With r2SCAN, we obtain for Ni₃Tl₂S₂ in R-3m an abs(CQ) for S of 4.41 MHz and a S NQR frequency ν_NQR (highest line) of 2.21 MHz.
Calculations on Mg₄Pd₃As in R-3m with r2SCAN yield a calculated bandgap energy of 0.0 eV.